| crystal | space group | method | abs. cross section per particle volume (small sphere in water, 400–700 nm) [μm²/μm³] | abs. cross section per particle volume (small sphere in water, 700–1350 nm) [μm²/μm³] |
|---|---|---|---|---|
| SnAl2AuBa | I4mm, No. 107 | r2SCAN | 13 | 6.5 |